DFT results

Compound	Symmetry	Theory	Result
InMn₂C	P6₃/mmc	r²SCAN	average volume of manganese atoms by Bader partitioning 10.4 Å³; average volume of indium atoms by Bader partitioning 20.5 Å³; average volume of carbon atoms by Bader partitioning 10.1 Å³
Ga₂Cu₃Ni₄	P3̄m1	r²SCAN	average volume of nickel atoms by Bader partitioning 11.5 Å³; average volume of copper atoms by Bader partitioning 11.0 Å³; average volume of gallium atoms by Bader partitioning 11.5 Å³
LiAuI6	P-1	r2SCAN+rVV10	average volume of lithium atoms by Bader partitioning 4.2 Å³; average volume of gold atoms by Bader partitioning 22.8 Å³; average volume of iodine atoms by Bader partitioning 44.5 Å³
BiSbTe₃	P2₁/m	r2SCAN+rVV10	average volume of bismuth atoms by Bader partitioning 27.2 Å³; average volume of antimony atoms by Bader partitioning 25.1 Å³; average volume of tellurium atoms by Bader partitioning 41.7 Å³
PtIr₇	Fm3̄m	r²SCAN	average volume of iridium atoms by Bader partitioning 14.3 Å³; average volume of platinum atoms by Bader partitioning 14.4 Å³
TcAg₂F₆	P4₂/mnm	r²SCAN	average volume of silver atoms by Bader partitioning 20.6 Å³; average volume of technetium atoms by Bader partitioning 10.6 Å³; average volume of fluorine atoms by Bader partitioning 15.1 Å³
V₃SeI₃Br₄	P1	r2SCAN+U+rVV10	average volume of vanadium atoms by Bader partitioning 11.0 Å³; average volume of selenium atoms by Bader partitioning 31.2 Å³; average volume of iodine atoms by Bader partitioning 39.4 Å³; average volume of bromine atoms by Bader partitioning 33.3 Å³
Pb₆MoO₁₂B₂	Cmcm	r2SCAN+rVV10	average volume of lead atoms by Bader partitioning 23.7 Å³; average volume of molybdenum atoms by Bader partitioning 11.2 Å³; average volume of boron atoms by Bader partitioning 1.5 Å³; average volume of oxygen atoms by Bader partitioning 15.1 Å³
RhEuF₆	P1̄	r²SCAN	average volume of europium atoms by Bader partitioning 16.0 Å³; average volume of rhodium atoms by Bader partitioning 11.6 Å³; average volume of fluorine atoms by Bader partitioning 15.2 Å³
Cs₂PtC₂O₆	C2/m	r²SCAN	average volume of cesium atoms by Bader partitioning 36.2 Å³; average volume of platinum atoms by Bader partitioning 22.7 Å³; average volume of carbon atoms by Bader partitioning 3.3 Å³; average volume of oxygen atoms by Bader partitioning 15.2 Å³
TaInCaO₅	C2/c	r²SCAN	average volume of calcium atoms by Bader partitioning 13.2 Å³; average volume of indium atoms by Bader partitioning 15.4 Å³; average volume of tantalum atoms by Bader partitioning 9.0 Å³; average volume of oxygen atoms by Bader partitioning 16.6 Å³
Zn₄CuPt₁₅	P4/mmm	r²SCAN	average volume of platinum atoms by Bader partitioning 16.4 Å³; average volume of copper atoms by Bader partitioning 9.9 Å³; average volume of zinc atoms by Bader partitioning 9.7 Å³
TlRbF₂	Pmc2₁	r²SCAN	average volume of rubidium atoms by Bader partitioning 25.6 Å³; average volume of thallium atoms by Bader partitioning 29.8 Å³; average volume of fluorine atoms by Bader partitioning 16.4 Å³
In₃AgCu₂Mg₃	P6̄2m	r²SCAN	average volume of magnesium atoms by Bader partitioning 6.5 Å³; average volume of copper atoms by Bader partitioning 20.4 Å³; average volume of silver atoms by Bader partitioning 29.5 Å³; average volume of indium atoms by Bader partitioning 26.6 Å³
AlCo₂Zr₂	P4/mbm	r²SCAN	average volume of zirconium atoms by Bader partitioning 14.4 Å³; average volume of cobalt atoms by Bader partitioning 18.0 Å³; average volume of aluminum atoms by Bader partitioning 17.5 Å³
manganese molybdate	Cmcm	r2SCAN+U	average volume of manganese atoms by Bader partitioning 9.8 Å³; average volume of molybdenum atoms by Bader partitioning 11.2 Å³; average volume of oxygen atoms by Bader partitioning 15.9 Å³
Ir₃Mn	Pmm2	r²SCAN	average volume of manganese atoms by Bader partitioning 9.5 Å³; average volume of iridium atoms by Bader partitioning 15.5 Å³
Y4Pt3Zn	Imm2	r²SCAN	average volume of yttrium atoms by Bader partitioning 16.1 Å³; average volume of platinum atoms by Bader partitioning 30.5 Å³; average volume of zinc atoms by Bader partitioning 24.9 Å³
IrY₇Se₅	Cmc2₁	r2SCAN+rVV10	average volume of yttrium atoms by Bader partitioning 17.3 Å³; average volume of iridium atoms by Bader partitioning 42.2 Å³; average volume of selenium atoms by Bader partitioning 31.3 Å³
MnTl₂KCl₆	P1̄	r2SCAN+U+rVV10	average volume of potassium atoms by Bader partitioning 20.4 Å³; average volume of thallium atoms by Bader partitioning 33.2 Å³; average volume of manganese atoms by Bader partitioning 9.5 Å³; average volume of chlorine atoms by Bader partitioning 30.6 Å³
C₁₀H₁₀N₄	P2₁2₁2	r2SCAN+rVV10	average volume of carbon atoms by Bader partitioning 8.8 Å³; average volume of hydrogen atoms by Bader partitioning 5.9 Å³; average volume of nitrogen atoms by Bader partitioning 15.6 Å³
IrRuFeSi	F4̄3m	r²SCAN	average volume of iron atoms by Bader partitioning 9.0 Å³; average volume of ruthenium atoms by Bader partitioning 15.0 Å³; average volume of iridium atoms by Bader partitioning 17.8 Å³; average volume of silicon atoms by Bader partitioning 9.9 Å³
PtPd₃Mn	Cmcm	r²SCAN	average volume of manganese atoms by Bader partitioning 10.4 Å³; average volume of palladium atoms by Bader partitioning 15.8 Å³; average volume of platinum atoms by Bader partitioning 17.4 Å³
CsNa(NH2)2	P3221	r²SCAN	average volume of cesium atoms by Bader partitioning 39.8 Å³; average volume of sodium atoms by Bader partitioning 9.0 Å³; average volume of nitrogen atoms by Bader partitioning 21.8 Å³; average volume of hydrogen atoms by Bader partitioning 5.5 Å³
Ni₄Sc₂YGe₄	Immm	r²SCAN	average volume of yttrium atoms by Bader partitioning 14.8 Å³; average volume of scandium atoms by Bader partitioning 10.6 Å³; average volume of nickel atoms by Bader partitioning 14.2 Å³; average volume of germanium atoms by Bader partitioning 19.2 Å³
MgPtZn4	F-43m	r²SCAN	average volume of magnesium atoms by Bader partitioning 5.7 Å³; average volume of platinum atoms by Bader partitioning 25.1 Å³; average volume of zinc atoms by Bader partitioning 13.7 Å³
Ga₂Co₂Y	P4/nmm	r²SCAN	average volume of yttrium atoms by Bader partitioning 15.2 Å³; average volume of cobalt atoms by Bader partitioning 15.9 Å³; average volume of gallium atoms by Bader partitioning 16.5 Å³
Au2P2Se6	C2/m	r2SCAN+rVV10	average volume of gold atoms by Bader partitioning 21.8 Å³; average volume of phosphorus atoms by Bader partitioning 15.0 Å³; average volume of selenium atoms by Bader partitioning 29.0 Å³
AgKGeF₆	P312	r²SCAN	average volume of potassium atoms by Bader partitioning 20.9 Å³; average volume of silver atoms by Bader partitioning 21.7 Å³; average volume of germanium atoms by Bader partitioning 5.4 Å³; average volume of fluorine atoms by Bader partitioning 15.9 Å³
SnPd₂Mg	P4/mmm	r²SCAN	average volume of magnesium atoms by Bader partitioning 5.6 Å³; average volume of palladium atoms by Bader partitioning 21.4 Å³; average volume of tin atoms by Bader partitioning 18.7 Å³
Ca₂Sb₂O₅	Pnma	r²SCAN	average volume of calcium atoms by Bader partitioning 12.4 Å³; average volume of antimony atoms by Bader partitioning 20.7 Å³; average volume of oxygen atoms by Bader partitioning 16.2 Å³
Sr₆S₅	C2/m	r2SCAN+rVV10	average volume of strontium atoms by Bader partitioning 21.1 Å³; average volume of sulfur atoms by Bader partitioning 36.2 Å³